First-principles data

With TASK, we obtain for Zn_Si near the a-SiO2/a-InGaZnO4 interface (model 2) (d = 0.9 Å from interface 2 into a-SiO2, local coordination 4 × O) (remark: one site in one model; shallow levels aren't counted; includes a wider rearrangement of the stack) a q(EF = E_VBM), a-InGaZnO4 of -1 e and a stable charge state at the CBM of amorphous InGaZnO4 of -2 e.